## NbO5Sb (space group P4/n, #85)
r2SCAN meta-GGA results
ρ: 5.178 g/cm3
average nearest-neighbor distance: 1.843 angstrom
a-axis lattice constant: 6.839 angstrom
c-axis length: 4.040 angstrom
average Sb-site bond length (4 nearest neighbors): 1.867 angstrom

## Cu4ScZn (space group F-43m, #216)
r2SCAN meta-GGA results
ρ: 7.470 g/cm3
average nearest-neighbor distance: 2.561 angstrom
a-axis lattice constant: 6.869 angstrom
average Zn-site bond length (16 nearest neighbors): 2.879 angstrom

## CdMgMoO6Sr (space group F-43m, #216)
r2SCAN meta-GGA results
ρ: 5.781 g/cm3
average nearest-neighbor distance: 2.086 angstrom
a-axis lattice constant: 7.820 angstrom
average Cd-site bond length (12 nearest neighbors): 2.765 angstrom

## AlLiMoOs (space group F-43m, #216), ε_biax = +2.4% in the (001) plane
r2SCAN meta-GGA results
ρ: 9.434 g/cm3
average nearest-neighbor distance: 2.636 angstrom
minimum distance from Li to its nearest neighbors: 2.636 angstrom
largest Li–ligand distance in the first coordination shell: 2.636 angstrom
out-of-plane strain ε⊥ for the (001) orientation: -2.401 %